Simulation summary

Q: What does r²SCAN+rVV10 give for AgIn15Se16S8 [P1]?
A: The bulk modulus is 16 GPa.